Simulation summary

At the r2SCAN+rVV10 with HSE06 band edges level, C on As's site in Ca5Sn2As6 [Pbam] (site 4g at 0.13 0.8 0, in the growth that favours it most) shows a formation energy with Fermi level in mid gap of 2.71 eV.